Simulation summary

Q: What does PBEsol, quasi-harmonic to first order give for schiavinatoite (NbBO4)?
A: The PBEsol linear thermal expansion coefficient along the c axis at 300 K is 3.0 ppm/°C.